DFT results

Calculations on O vacancy in BaSi2O5 [C2/c] (site 4e at 0 0.77 0.25) with DFT-HSE06 (remark: further charges may be stable) yield a transition level above valence band (+2/0) of 3.75 eV and a transition level below conduction band (+2/0) of 2.83 eV.